orthorhombic Ti4CdCaO8 in Amm2, no. 38
functional: MACE-MPA-0 (machine-learned potential)
formation energy: -2.82 eV per atom

cubic Pt3Mo in Pm-3m, no. 221, ε_biax = +0.75% in the (001) plane
functional: PBEsol+SOC
computed band gap: 0.00 eV

MAX-phase GaV2C, ε_biax = -1% in the (0001) plane
functional: r²SCAN
strain normal to the (0001) plane: 0.774 %

tetragonal Sn3AgAu4Ca2 in P-4m2, no. 115
functional: PBEsol+SOC
density of states within about 0.2 eV of the Fermi level: 0.443 states/eV per atom